First-principles data

## orthorhombic CrAu<sub>6</sub>Ga [Fmmm]
DFT-r2SCAN results
theoretical SOC-corrected band gap: 0.00 eV

## CoPdPt3 [C2/m]
DFT-r2SCAN results
theoretical SOC-corrected band gap: 0.00 eV

## hexagonal HfTaPd<sub>6</sub> [P6<sub>3</sub>/mmc]
DFT-r2SCAN results
theoretical SOC-corrected band gap: 0.00 eV

## rhombohedral CoPdSn<sub>4</sub> [R-3m]
DFT-r2SCAN results
theoretical SOC-corrected band gap: 0.00 eV